First-principles data

| formula | space group | case | theory | remark | result |
|---|---|---|---|---|---|
| Ni2Si | Pnma | Cu migration by the interstitial mechanism, axes b < a < c | r²SCAN | - | Bader atomic charge of copper in the transition-state configuration -0.35 e; magnetic moment of Cu at the transition state 0 μ_B; defect relaxation volume in the saddle-point configuration 19.1 Å3; closest Cu-Si contact in the saddle-point configuration 2.10 Å; closest Cu-Ni contact in the saddle-point configuration 2.14 Å |
| clean Cu(111) surface | - | surface Cu atom (bonded to 9 Cu, and to Cl of the adsorbate; 0.2 Å above the adsorbate-free surface's top heavy atom; one of 3 alike) beside intact adsorbed InCl3, coverage = 1.14/nm2 | r2SCAN on r2SCAN+rVV10 geometries | at best metastable, as a reacted form is lower | net Bader charge of the copper atom in the ground state 0.14 e; Q_Bader of Cu (final state, incl. core-hole charge) 0.64 e |